Computed values

1. gaseous AlH3(PH3)⁺, doublet, cation of: trihydrido(phosphine)aluminium: ωB97X-D3(BJ) Hirshfeld charge of the aluminum atom 0.54 e, lowest Hirshfeld charge of any monatomic H ligand on the Al centre -0.09 e, maximum partial charge (Hirshfeld) of any monatomic H ligand on the central Al 0.01 e, total Hirshfeld charge q of the PH3 moiety 0.53 e, integrated spin density on the Al atom (Hirshfeld partitioning) 0.39, min. Hirshfeld spin pop. per terminal H on central Al 0.00
2. amorphous In-Ga-Zn-O (In:Ga:Zn = 3:1:2), Zn atom (bonded to 4 O; 2.54 Å from the defect) at interstitial H (charge +1; as a hydroxyl; nearest metals Zn at 2.5 Å, In at 2.7 Å, Ga at 2.8 Å, Ga at 3.0 Å and In at 3.1 Å): DFT-r2SCAN (remark: such values missed their lab check; a learned potential made the glass; the structure isn't a minimum in HSE06; the sign means little, as η is near 1) nuclear quadrupole coupling constant C_Q of ⁶⁷Zn 21.8 MHz, EFG asymmetry parameter η 0.92
3. amorphous In-Ga-Zn-O (In:Ga:Zn = 1:3:6), O atom (neighbours Ga at 1.93 Å (which has 4 O), Zn at 2.00 Å (4 O), Zn at 2.00 Å (4 O), In at 2.51 Å (5 O); 2.87 Å from the defect) at an O vacancy (charge +2; the missing O was bonded to 1 In and 2 Zn; nearest metals In at 2.3 Å, Zn at 2.6 Å, Zn at 2.9 Å, Zn at 2.9 Å and Zn at 3.1 Å), broadening of 1 eV, energy axis shifted so the ZnO peak matches experiment: r2SCAN with a full core hole (remark: not checked against measurements; a learned potential made the glass) σ_peak (O K-edge absorption, 1st of 2 peaks) 1.11 Mb, O K-edge XAS intensity at the top of peak 2 of 2 (as a cross section) 0.43 Mb
4. low-density amorphous InGaZnO4 (5.53 g/cm³), O atom (bonded to 1 In, 1 Ga and 2 Zn; 3.45 Å from the defect) at interstitial H (charge -1; as H on metal; nearest metals Zn at 1.6 Å, Zn at 2.0 Å, Zn at 2.6 Å, Ga at 3.1 Å and Ga at 3.2 Å): LAK on r2SCAN geometries (remark: such values missed their lab check; a learned potential made the glass; usually not the lowest form at this charge) C_Q(¹⁷O) 3.55 MHz
5. monolayer In2S3 in the α-In2Se3 structure, in a form with sixfold metals and the middle anion moved along a lattice vector, on its own relaxed lattice: DFT-r2SCAN (remark: not checked against measurements) energy relative to the polar form -7.16 meV per 5-atom cell
6. Zn substituting for Al at the Σ5 (310)[001] symmetric tilt grain boundary in CsCl-type NiAl, 1.29 solute atoms per nm²: DFT-PBEsol (remark: not checked against measurements) segregation energy at the most favorable site relative to the corresponding bulk NiAl site, negative if segregating -0.31 eV
7. splitting of surface-bound Ta(HBr)(NH2)Br3 into surface-bound Ta(NH2)Br3 and HBr on the nitrogen-terminated (10-11) face of the epsilon phase of TaN: RPBE//rev-vdW-DF2 (remark: this method puts whole depositions too far uphill) reaction energy at infinite separation of the adsorbed species -0.59 eV
8. coincidence interface of Rh(111) with O-terminated α-quartz SiO2(0001), 13:4 surface unit cells, twist angle 13.9°, in-plane strain in SiO2 of -1.5% and -1.5%: RPBE (remark: the same calculation in r2SCAN missed its lab check; an idealized interface; the bare oxygen-rich face may have a lower form; the clean interface may be only metastable) interfacial work of adhesion 2.58 J m-2
9. amorphous SiO2 surface with OH at an areal density of 4.1 nm⁻², C atom (in C4H11O2Si; bonded to 3 H and C) of the adsorbed product of the step O-Si(nPr)(OMe)2* + H2O → O-Si(nPr)(OH)(OMe)* + MeOH (earlier: Si(nPr)(OMe)3 binds at O-H and loses OMe as MeOH), surface coverage 0.69 nm⁻²: r2SCAN on r2SCAN+rVV10 geometries (remark: one small patch, and a learned potential made the glass; the surface is metastable, as it has a lower form; the product may have lower forms) ground-state partial charge on C from Bader analysis -0.08 e, Bader atomic charge q(C) in the core-hole final state, hole charge counted -1.10 e, Bader electron gain ΔN of the adsorbate in response to core ionization (overestimates the transferred charge) 0.03
10. lone Ru ad-atom directly on InAs(110), with no layer in between: DFT-PBEsol (remark: the same calculation in r2SCAN+rVV10 missed its lab check on metal adatoms; the adatom is metastable, as it's lower once it enters or rearranges the surface; functionals disagree on its spin) energy change on adsorbing an isolated atom on the surface (negative if bound) -4.008 eV
11. gas-phase dissociative ionization e⁻ + TiCl2(NMe2)2 → TiCl2(NMe2) + NMe2⁺ + 2 e⁻: r2SCAN-D4//ωB97X-D3(BJ) (remark: not checked against measurements; a ground state's spin is unsure; the ion is taken intact, though it has a lower isomer) thermochemical threshold at 0 K 11.81 eV
12. Nb (space group No. 229), interstitial Co (Co_i) diffusion: DFT-r2SCAN (remark: this method missed its lab check) height of the highest saddle point above the substitutional configuration of the diffusing atom 2.07 eV